Si dangling bond (backed by three C) with P in place of the Si near the interface of nitrided SiO2 on the polar faces of 4H-SiC, Si-face 4H-SiC(0001)/nitrided SiO2 interface 1, 0.7 Å on the 4H-SiC side by TASK (remark: one site in one model; the same calculation in HSE06 missed its lab check) => transition level above valence band of 4H-SiC (+1/0) 0.35 eV